- Rb₂GaAlSn₄ (Cc, monoclinic): r2SCAN for the defects, against the other code's G0W0 band edges p-type doping limit above G0W0's valence-band top 0.64 eV